HSE06 gives the neutral point defect Va<sub>Sb</sub> (site 5 of 6) in a sheet of Sb<sub>6</sub>S<sub>4</sub>Se<sub>2</sub>Te<sub>3</sub> (30-atom cell) a theoretical max. energy gap near E<sub>F</sub> of 0.579 eV and a theoretical occupied-unoccupied gap of 0.000 eV.

PET-OMAD-S (machine-learned potential) gives Cd5SSe4 (I-4) a bulk modulus K of 53 GPa.

MS1 gives Zn5SeTe4 (I-4) (remark: doubtful: it includes the strain energy of another functional's geometry) an enthalpy of formation of -0.48 eV/atom.

HSE06 gives orthorhombic RbICl (Cmcm) a mean nearest-neighbour distance of I of 2.981 Å.